1. baddeleyite (ZrO<sub>2</sub>), C replacing O paired with Ga replacing Zr, defect charge +1, O site with CN = 3, host d(O–Zr) = 2.05–2.16 Å: r2SCAN (remark: such values missed their lab check) initial-state O 1s core-level shift (CLS, binding-energy scale) from pristine bulk for one atom in the shell 3.1 Å from the defect center, higher in value of the shell's 2 site classes 0.31 eV, initial-state O 1s core-level binding energy shift relative to the pristine crystal for an atom 3.4 Å from the defect center 0.10 eV, initial-state O 1s BE shift vs. pristine bulk (one atom at 3.7 Å from the defect center, lower-valued of 2 distinct environments there) 0.25 eV, initial-state O 1s core-level shift (CLS, binding-energy scale) from pristine bulk for one atom in the shell 3.7 Å from the defect center, higher in value of the shell's 2 site classes 0.36 eV, initial-state O 1s core-level binding energy shift relative to the pristine crystal for an atom 4.0 Å from the defect center 0.16 eV, initial-state O 1s core-level binding energy shift relative to the pristine crystal for an atom 4.1 Å from the defect center 0.13 eV